Relaxed structures from a DFT study of interstitial Ta at the Frank partial of vacancy type in Si (Fd-3m)

They can include metastable forms and reference structures, such as a clean host or a free molecule. Learned potentials proposed many of the starting structures, and made any amorphous part.

The defect in the dipole's cell (Si616Ta, charge -1), relaxed in r2SCAN:
617
Lattice="21.269 -20.057 -2.2998 19.0102 20.057 1.6686 0 0 15.3992" pbc="T T T"
Si 34.026 -6.106 -0.575
Si 34.049 -3.723 -0.595
Si 36.261 -2.802 -0.605
Si 31.849 -7.11 -0.543
Si 29.524 -3.519 -0.544
Si 22.967 -13.406 -0.354
Si 22.998 -11.06 -0.362
Si 29.7 -10.634 -0.444
Si 25.223 -10.213 -0.393
Si 25.25 -7.869 -0.396
Si 20.745 -7.287 -0.361
Si 27.43 -6.923 -0.436
Si 20.75 -4.979 -0.364
Si 27.422 -4.588 -0.419
Si 22.956 -4.208 -0.378
Si 18.626 -1.135 -0.385
Si 18.406 -17.283 -0.318
Si 20.679 -16.534 -0.331
Si 20.711 -14.185 -0.33
Si 16.169 -13.292 -0.291
Si 16.197 -10.932 -0.286
Si 18.478 -10.325 -0.323
Si 18.504 -8.007 -0.337
Si 14.021 -6.857 -0.288
Si 14.042 -4.528 -0.328
Si 16.351 -4.16 -0.349
Si 22.868 -1.919 -0.344
Si 25.012 -1.12 -0.328
Si 24.911 1.144 -0.27
Si 11.752 -9.67 -0.177
Si 11.729 -7.291 -0.153
Si 7.342 -6.026 -0.071
Si 7.378 -3.617 -0.034
Si 9.653 -2.876 -0.042
Si 0.548 0.388 0.034
Si 27.148 1.547 0.039
Si 2.798 -0.38 0.054
Si 7.3 0.437 0.138
Si 9.538 -0.349 0.247
Si 30.884 -0.201 1.095
Si 32.937 -2.963 1.334
Si 13.195 -1.364 1.267
Si 33.135 -0.555 1.272
Si 39.678 -0.382 1.321
Si 37.429 0.387 1.303
Si 30.504 3.184 1.292
Si 30.729 -6.419 1.413
Si 30.753 -4.025 1.383
Si 15.475 -1.139 1.42
Si 32.827 3.698 1.374
Si 32.908 6.109 1.423
Si 26.349 -13.28 1.543
Si 26.378 -10.91 1.529
Si 28.563 -9.926 1.491
Si 28.602 -7.549 1.485
Si 24.12 -7.151 1.536
Si 24.13 -4.818 1.546
Si 26.322 -3.879 1.526
Si 19.674 -1.913 1.533
Si 15.446 1.125 1.519
Si 21.832 -17.292 1.592
Si 24.093 -16.499 1.58
Si 17.291 -14.121 1.625
Si 24.117 -14.139 1.569
Si 19.57 -13.426 1.6
Si 19.608 -11.085 1.597
Si 21.862 -10.323 1.568
Si 15.104 -10.074 1.648
Si 21.892 -7.988 1.562
Si 15.109 -7.731 1.63
Si 17.401 -7.23 1.591
Si 17.432 -4.933 1.575
Si 19.655 -4.219 1.563
Si 12.966 -3.644 1.595
Si 26.193 -1.558 1.624
Si 21.83 -1.145 1.576
Si 21.777 1.159 1.626
Si 17.555 1.944 1.587
Si 23.955 4.204 1.635
Si 26.239 6.984 1.634
Si 28.509 7.509 1.567
Si 28.493 9.857 1.566
Si 24.062 11.005 1.626
Si 24.077 13.363 1.635
Si 12.828 -10.617 1.725
Si 23.937 1.922 1.677
Si 17.361 4.221 1.67
Si 12.769 4.401 1.736
Si 26.236 4.657 1.671
Si 19.558 5.006 1.658
Si 19.539 7.313 1.672
Si 14.982 7.788 1.712
Si 21.773 8.049 1.652
Si 15.012 10.145 1.719
Si 21.785 10.368 1.654
Si 17.236 11.035 1.689
Si 17.263 13.387 1.692
Si 19.516 14.187 1.671
Si 19.544 16.537 1.681
Si 21.816 17.295 1.671
Si 8.395 -6.945 1.849
Si 10.649 -6.344 1.799
Si 10.659 -3.931 1.842
Si 12.793 6.775 1.753
Si 10.554 10.552 1.774
Si 3.958 -3.54 1.921
Si 6.23 -2.791 1.909
Si 27.86 0.126 1.929
Si 10.685 3.13 1.934
Si 6.211 3.647 1.941
Si 6.221 6.036 1.914
Si 8.404 7.026 1.88
Si 6.179 -0.383 2.039
Si 3.938 0.405 1.992
Si 3.971 2.795 1.954
Si 10.562 0.669 2.229
Si 29.766 -0.837 3.012
Si 12.612 -0.122 3.134
Si 36.331 -0.404 3.242
Si 34.114 0.399 3.209
Si 31.866 -7.129 3.329
Si 34.034 -6.103 3.289
Si 34.05 -3.714 3.27
Si 29.574 -3.269 3.285
Si 36.269 -2.804 3.252
Si 33.979 2.823 3.277
Si 36.256 3.567 3.275
Si 29.601 4.071 3.336
Si 29.702 -10.635 3.411
Si 27.461 -6.848 3.416
Si 27.491 -4.481 3.436
Si 16.489 -1.897 3.357
Si 18.639 -1.139 3.447
Si 14.229 1.576 3.433
Si 29.6 6.471 3.424
Si 31.855 7.053 3.367
Si 18.399 -17.28 3.53
Si 20.676 -16.53 3.518
Si 20.714 -14.18 3.521
Si 22.971 -13.396 3.497
Si 23.007 -11.046 3.489
Si 18.467 -10.34 3.527
Si 25.237 -10.186 3.458
Si 18.493 -8.02 3.514
Si 25.273 -7.83 3.456
Si 20.734 -7.298 3.49
Si 20.737 -4.989 3.488
Si 14.04 -4.535 3.519
Si 16.349 -4.164 3.498
Si 22.939 -4.217 3.476
Si 22.825 -1.93 3.512
Si 24.947 -1.113 3.544
Si 18.592 1.161 3.498
Si 20.741 1.934 3.547
Si 25.152 10.157 3.549
Si 27.419 10.741 3.502
Si 16.161 -13.32 3.562
Si 16.183 -10.955 3.565
Si 14.016 -6.868 3.56
Si 24.921 1.155 3.635
Si 27.317 3.711 3.567
Si 13.973 3.857 3.634
Si 20.658 4.241 3.574
Si 16.162 4.809 3.605
Si 22.871 4.965 3.566
Si 16.152 7.135 3.628
Si 22.877 7.268 3.571
Si 25.153 7.817 3.562
Si 18.373 7.993 3.601
Si 18.389 10.325 3.609
Si 20.639 11.105 3.583
Si 20.664 13.444 3.591
Si 16.117 14.125 3.622
Si 22.939 14.157 3.567
Si 16.138 16.491 3.62
Si 18.393 17.297 3.61
Si 11.749 -9.693 3.669
Si 11.724 -7.306 3.695
Si 11.657 7.463 3.693
Si 11.694 9.847 3.693
Si 13.872 10.855 3.654
Si 13.898 13.227 3.65
Si 7.339 -6.018 3.785
Si 7.376 -3.611 3.82
Si 9.652 -2.874 3.808
Si 27.207 1.391 3.797
Si 9.547 6.3 3.804
Si 2.796 -0.379 3.906
Si 0.546 0.389 3.888
Si 7.351 2.869 3.869
Si 9.538 3.875 3.854
Si 7.3 0.438 3.989
Si 9.539 -0.348 4.098
Si 30.734 0.333 4.953
Si 13.204 -1.367 5.113
Si 32.966 -0.45 5.081
Si 30.724 -6.377 5.244
Si 30.737 -3.954 5.207
Si 32.904 -2.899 5.176
Si 39.691 -0.382 5.185
Si 37.449 0.39 5.174
Si 30.585 2.923 5.213
Si 32.859 3.654 5.235
Si 28.565 -9.91 5.34
Si 28.605 -7.524 5.332
Si 15.487 -1.141 5.263
Si 32.895 6.081 5.274
Si 21.826 -17.29 5.444
Si 24.09 -16.496 5.431
Si 24.118 -14.135 5.42
Si 26.35 -13.273 5.393
Si 19.604 -11.089 5.447
Si 26.381 -10.899 5.378
Si 21.86 -10.323 5.418
Si 21.888 -7.99 5.412
Si 17.392 -7.239 5.441
Si 24.116 -7.149 5.386
Si 17.421 -4.941 5.424
Si 24.123 -4.819 5.396
Si 19.642 -4.227 5.414
Si 26.313 -3.874 5.375
Si 12.966 -3.647 5.442
Si 19.645 -1.921 5.385
Si 21.792 -1.153 5.43
Si 15.449 1.123 5.352
Si 17.558 1.941 5.412
Si 28.537 7.399 5.37
Si 28.504 9.783 5.392
Si 17.288 -14.129 5.481
Si 19.568 -13.429 5.451
Si 15.095 -10.089 5.498
Si 15.1 -7.744 5.479
Si 26.106 -1.572 5.506
Si 21.745 1.149 5.484
Si 23.895 1.91 5.546
Si 17.362 4.218 5.515
Si 23.948 4.189 5.49
Si 26.245 4.587 5.491
Si 19.558 5.003 5.501
Si 26.254 6.927 5.465
Si 19.537 7.311 5.518
Si 21.77 8.047 5.496
Si 21.783 10.367 5.501
Si 17.236 11.035 5.54
Si 24.058 11.011 5.474
Si 17.264 13.388 5.543
Si 24.075 13.368 5.485
Si 19.516 14.188 5.521
Si 19.543 16.538 5.532
Si 21.815 17.297 5.522
Si 12.82 -10.635 5.575
Si 10.65 -6.35 5.644
Si 12.771 4.399 5.585
Si 12.795 6.773 5.604
Si 14.983 7.786 5.563
Si 15.014 10.144 5.572
Si 10.563 10.539 5.637
Si 8.4 -6.966 5.685
Si 10.659 -3.935 5.689
Si 8.405 7.024 5.734
Si 3.957 -3.539 5.772
Si 6.227 -2.784 5.758
Si 27.719 0.137 5.826
Si 3.934 0.408 5.845
Si 3.97 2.797 5.806
Si 10.687 3.129 5.783
Si 6.211 3.647 5.793
Si 6.222 6.036 5.766
Si 6.176 -0.379 5.89
Si 10.57 0.669 6.078
Si 29.715 -0.69 6.838
Si 12.623 -0.121 6.98
Si 34.042 0.389 7.047
Si 34.027 -6.076 7.127
Si 34.029 -3.675 7.112
Si 29.59 -3.175 7.11
Si 36.259 -2.8 7.099
Si 36.285 -0.402 7.078
Si 36.261 3.561 7.136
Si 31.861 -7.108 7.159
Si 16.484 -1.9 7.211
Si 33.987 2.812 7.155
Si 29.608 3.977 7.22
Si 31.848 7.03 7.219
Si 22.971 -13.393 7.347
Si 23.01 -11.042 7.338
Si 29.704 -10.63 7.256
Si 25.24 -10.175 7.307
Si 25.28 -7.816 7.303
Si 20.727 -7.303 7.339
Si 27.471 -6.819 7.265
Si 20.728 -4.996 7.338
Si 27.505 -4.439 7.278
Si 16.344 -4.166 7.348
Si 22.928 -4.223 7.326
Si 18.632 -1.141 7.307
Si 18.55 1.158 7.341
Si 14.246 1.575 7.279
Si 29.603 6.409 7.262
Si 27.428 10.707 7.326
Si 18.389 -17.282 7.394
Si 20.671 -16.531 7.374
Si 20.712 -14.18 7.373
Si 16.155 -13.324 7.416
Si 16.179 -10.959 7.416
Si 18.462 -10.344 7.377
Si 18.487 -8.025 7.363
Si 14.014 -6.87 7.409
Si 14.037 -4.538 7.368
Si 22.771 -1.94 7.373
Si 24.879 -1.122 7.42
Si 20.686 1.935 7.383
Si 27.304 3.688 7.421
Si 20.651 4.241 7.421
Si 22.863 4.97 7.411
Si 22.875 7.27 7.413
Si 25.157 7.806 7.383
Si 18.375 7.989 7.449
Si 25.155 10.147 7.382
Si 20.638 11.104 7.431
Si 20.664 13.443 7.44
Si 22.937 14.157 7.418
Si 11.747 -9.694 7.516
Si 11.722 -7.308 7.543
Si 24.851 1.146 7.512
Si 13.977 3.852 7.482
Si 16.165 4.804 7.453
Si 16.154 7.129 7.477
Si 11.662 7.454 7.547
Si 11.703 9.834 7.55
Si 18.389 10.323 7.458
Si 13.876 10.852 7.508
Si 13.905 13.226 7.508
Si 16.122 14.124 7.475
Si 16.14 16.49 7.475
Si 18.395 17.297 7.464
Si 7.339 -6.019 7.618
Si 7.378 -3.612 7.661
Si 9.654 -2.876 7.655
Si 0.549 0.39 7.749
Si 27.128 1.385 7.703
Si 7.353 2.868 7.72
Si 9.54 3.872 7.704
Si 9.55 6.296 7.655
Si 2.798 -0.378 7.763
Si 7.304 0.437 7.838
Si 9.542 -0.35 7.945
Si 30.678 0.325 8.874
Si 30.728 -3.948 9.037
Si 32.894 -2.897 9.041
Si 13.202 -1.364 8.963
Si 32.924 -0.448 8.953
Si 39.663 -0.382 9.031
Si 37.405 0.387 9.024
Si 30.721 -6.373 9.076
Si 15.483 -1.139 9.116
Si 30.573 2.906 9.145
Si 32.846 3.646 9.105
Si 32.889 6.075 9.133
Si 26.35 -13.273 9.24
Si 26.381 -10.899 9.226
Si 28.566 -9.912 9.184
Si 28.607 -7.526 9.175
Si 24.116 -7.149 9.233
Si 24.122 -4.819 9.241
Si 26.311 -3.872 9.223
Si 15.451 1.124 9.212
Si 28.535 7.388 9.204
Si 28.505 9.775 9.229
Si 21.832 -17.291 9.291
Si 24.093 -16.496 9.278
Si 17.282 -14.128 9.338
Si 24.119 -14.135 9.268
Si 19.564 -13.43 9.302
Si 19.604 -11.089 9.296
Si 21.86 -10.324 9.266
Si 15.096 -10.082 9.348
Si 21.888 -7.99 9.259
Si 15.101 -7.738 9.329
Si 17.393 -7.237 9.291
Si 17.42 -4.94 9.274
Si 19.64 -4.227 9.265
Si 12.967 -3.644 9.291
Si 19.641 -1.922 9.25
Si 21.788 -1.151 9.307
Si 21.663 1.149 9.322
Si 17.56 1.942 9.276
Si 23.936 4.202 9.337
Si 26.23 4.626 9.318
Si 26.242 6.952 9.299
Si 21.772 8.047 9.342
Si 21.785 10.367 9.347
Si 24.062 11.001 9.316
Si 24.078 13.361 9.33
Si 12.82 -10.624 9.425
Si 26.071 -1.575 9.359
Si 23.786 1.93 9.372
Si 17.361 4.217 9.367
Si 12.775 4.391 9.435
Si 19.556 5.003 9.352
Si 19.539 7.31 9.367
Si 14.987 7.779 9.413
Si 15.019 10.136 9.421
Si 17.239 11.032 9.39
Si 17.267 13.386 9.395
Si 19.518 14.187 9.373
Si 19.544 16.537 9.385
Si 21.816 17.297 9.374
Si 8.396 -6.948 9.522
Si 10.649 -6.346 9.492
Si 10.66 -3.932 9.538
Si 12.8 6.763 9.454
Si 10.562 10.551 9.475
Si 3.961 -3.543 9.62
Si 6.232 -2.791 9.606
Si 10.689 3.125 9.633
Si 6.213 3.649 9.641
Si 6.223 6.039 9.614
Si 8.407 7.028 9.58
Si 6.184 -0.384 9.738
Si 27.665 0.136 9.716
Si 3.945 0.407 9.693
Si 3.973 2.797 9.653
Si 10.568 0.666 9.928
Si 29.634 -0.804 10.714
Si 12.619 -0.122 10.832
Si 36.248 -0.401 10.938
Si 33.987 0.381 10.934
Si 31.858 -7.12 10.993
Si 34.024 -6.093 10.969
Si 34.026 -3.7 10.964
Si 29.564 -3.246 10.951
Si 36.249 -2.802 10.951
Si 33.95 2.814 11.038
Si 36.237 3.559 10.998
Si 29.703 -10.635 11.101
Si 25.274 -7.83 11.149
Si 27.463 -6.851 11.111
Si 27.496 -4.485 11.116
Si 16.48 -1.895 11.066
Si 14.242 1.574 11.135
Si 29.593 4.026 11.128
Si 29.594 6.441 11.111
Si 31.845 7.043 11.071
Si 18.401 -17.283 11.236
Si 20.677 -16.53 11.219
Si 20.714 -14.18 11.22
Si 22.971 -13.396 11.195
Si 23.007 -11.046 11.187
Si 18.473 -10.33 11.226
Si 25.237 -10.185 11.156
Si 18.496 -8.013 11.213
Si 20.735 -7.296 11.189
Si 20.733 -4.99 11.187
Si 14.04 -4.529 11.218
Si 16.348 -4.161 11.2
Si 22.933 -4.221 11.176
Si 22.8 -1.938 11.243
Si 18.626 -1.136 11.166
Si 18.557 1.163 11.212
Si 27.28 3.78 11.25
Si 25.155 7.809 11.236
Si 25.154 10.151 11.232
Si 27.419 10.737 11.151
Si 16.165 -13.293 11.27
Si 16.192 -10.935 11.267
Si 14.018 -6.86 11.258
Si 24.915 -1.119 11.307
Si 24.725 1.147 11.307
Si 20.696 1.939 11.264
Si 13.977 3.852 11.336
Si 20.649 4.245 11.274
Si 16.165 4.803 11.305
Si 22.86 4.978 11.263
Si 16.156 7.128 11.328
Si 22.873 7.277 11.264
Si 18.377 7.989 11.3
Si 18.392 10.321 11.308
Si 13.875 10.855 11.348
Si 20.642 11.102 11.281
Si 13.899 13.231 11.344
Si 20.667 13.44 11.29
Si 16.118 14.126 11.323
Si 22.942 14.153 11.265
Si 16.131 16.492 11.325
Si 18.388 17.297 11.313
Si 11.748 -9.677 11.365
Si 11.726 -7.295 11.393
Si 11.662 7.454 11.389
Si 11.701 9.836 11.388
Si 7.342 -6.026 11.472
Si 7.379 -3.617 11.514
Si 9.654 -2.876 11.507
Si 26.945 1.521 11.454
Si 9.551 6.295 11.502
Si 2.799 -0.381 11.603
Si 0.549 0.389 11.585
Si 7.353 2.866 11.568
Si 9.541 3.872 11.551
Si 7.304 0.436 11.688
Si 9.542 -0.35 11.796
Si 13.198 -1.364 12.817
Si 32.868 -0.531 12.824
Si 30.531 -0.075 12.829
Si 30.717 -6.407 12.915
Si 30.721 -4.001 12.889
Si 32.896 -2.946 12.899
Si 39.679 -0.384 12.868
Si 37.431 0.387 12.851
Si 28.562 -9.928 13.032
Si 28.601 -7.552 13.023
Si 15.478 -1.14 12.971
Si 32.833 3.712 12.986
Si 32.903 6.119 12.989
Si 28.507 7.493 13.013
Si 21.832 -17.293 13.139
Si 24.093 -16.5 13.127
Si 24.117 -14.14 13.117
Si 19.571 -13.425 13.15
Si 26.348 -13.281 13.089
Si 19.609 -11.083 13.145
Si 26.377 -10.911 13.075
Si 21.864 -10.319 13.116
Si 21.898 -7.982 13.108
Si 17.405 -7.223 13.141
Si 24.128 -7.142 13.082
Si 17.43 -4.928 13.126
Si 24.143 -4.804 13.086
Si 19.65 -4.218 13.116
Si 26.343 -3.857 13.061
Si 12.966 -3.644 13.144
Si 19.645 -1.914 13.102
Si 15.447 1.124 13.068
Si 17.555 1.943 13.138
Si 28.49 9.845 13.055
Si 17.292 -14.121 13.18
Si 15.114 -10.053 13.198
Si 15.114 -7.715 13.179
Si 26.285 -1.52 13.159
Si 21.792 -1.144 13.157
Si 21.703 1.158 13.204
Si 23.835 1.947 13.244
Si 30.511 3.208 13.167
Si 17.361 4.219 13.22
Si 23.939 4.22 13.191
Si 26.231 4.639 13.188
Si 19.557 5.005 13.206
Si 26.239 6.971 13.164
Si 19.54 7.312 13.22
Si 21.774 8.049 13.197
Si 21.786 10.368 13.2
Si 17.238 11.033 13.238
Si 24.064 11.004 13.168
Si 17.265 13.386 13.242
Si 24.079 13.362 13.181
Si 19.518 14.185 13.22
Si 19.544 16.536 13.23
Si 21.817 17.294 13.22
Si 12.841 -10.585 13.276
Si 10.65 -6.345 13.345
Si 27.819 0.355 13.303
Si 12.772 4.397 13.286
Si 12.796 6.771 13.303
Si 14.985 7.784 13.26
Si 15.015 10.142 13.267
Si 10.56 10.545 13.314
Si 8.399 -6.956 13.384
Si 10.659 -3.932 13.39
Si 8.406 7.024 13.426
Si 3.959 -3.543 13.47
Si 6.231 -2.792 13.457
Si 3.939 0.405 13.539
Si 3.973 2.795 13.502
Si 10.687 3.129 13.483
Si 6.212 3.647 13.489
Si 6.223 6.036 13.462
Si 6.18 -0.385 13.587
Si 10.566 0.669 13.779
Si 29.84 -1.25 14.713
Si 12.615 -0.12 14.685
Si 34.046 0.377 14.719
Si 36.291 -0.401 14.758
Ta 29.582 1.326 14.818
Si 36.259 3.563 14.837
Si 16.48 -1.895 14.917
Si 33.987 2.817 14.86
Si 31.852 7.098 14.925
Si 14.237 1.576 14.988
Si 29.591 4.445 14.965
Si 29.543 6.745 14.977
Si 27.423 10.726 15.025
Si 18.562 1.163 15.067
Si 20.702 1.941 15.124
Si 27.325 3.855 15.137
Si 20.652 4.247 15.127
Si 22.863 4.979 15.12
Si 22.874 7.279 15.121
Si 25.154 7.819 15.099
Si 25.153 10.158 15.09
Si 20.641 11.103 15.132
Si 20.666 13.441 15.14
Si 22.941 14.153 15.116
Si 13.974 3.855 15.186
Si 16.163 4.808 15.156
Si 16.154 7.133 15.178
Si 11.658 7.463 15.24
Si 18.376 7.991 15.151
Si 11.694 9.846 15.24
Si 18.391 10.323 15.158
Si 13.872 10.855 15.197
Si 13.897 13.227 15.191
Si 16.117 14.124 15.17
Si 16.136 16.49 15.169
Si 18.392 17.295 15.158
Si 7.351 2.867 15.418
Si 9.538 3.874 15.402
Si 9.548 6.299 15.352
